Calculated properties

a freestanding ZrO2 membrane with (-111) faces and 6 cation layers, derived from the monoclinic P21/c polymorph (2 substitutional Dy (Zr site, second cation layer) and 1 V_O per 44 Å² supercell, clean slab) was studied in r²SCAN on r²SCAN+rVV10 geometries (remark: not checked against measurements; includes a move of the O vacancy to the surface), where its ΔE_sol per Dy, C-type Dy2O3 → m-ZrO2 equals 0.189 eV per Dy and its change in vacuum-level offset upon doping (face nearer the dopants minus far face) equals -0.40 eV.
Within LDA on r²SCAN+rVV10 geometries, an unsupported (101) nanosheet comprising 6 cationic layers of t-Hf0.5Zr0.5O2 (P42/nmc) (orientation referred to a 3.6 × 3.6 × 5.2 Å cell, alternate Hf and Zr planes, clean slab, 2 Dy replacing Hf and 1 O vacancy per 45 Å² lateral cell, dopants at the surface cation layer) (remark: not checked against measurements; the doped film is only metastable) is found to have a ΔE_sol per Dy, C-type Dy2O3 → m-HfO2 of -0.813 eV per Dy and a change in vacuum-level offset upon doping (face nearer the dopants minus far face) of -0.14 eV.